Simulation summary

Crystal; Space group; Method; Colour CIELAB (L*); Colour CIELAB (a*); Colour CIELAB (b*); Colour CIELAB (C*)
PtSe4; P2_1/c; r2SCAN+rVV10; 75; -2; 0.00; 2
SrAu2InAl; P4/nmm; DFT-r2SCAN; 89; -3; 6; 7
PdPtZn6; Fmmm; DFT-r2SCAN; 88; -1; 8; 8
Hf4Zr3Ti; Pmm2; DFT-r2SCAN; 81; -1; 4; 4
Ni3Pd; I4/mmm; DFT-r2SCAN; 88; -3; 3; 4
SrIrCuAl5; Imm2; DFT-r2SCAN; 81; 3; 3; 4
C14 NdOs2; -; DFT-r2SCAN; 83; 2; 3; 3
Ti2CrIn; P4/mmm; DFT-r2SCAN; 79; -2; 0.00; 2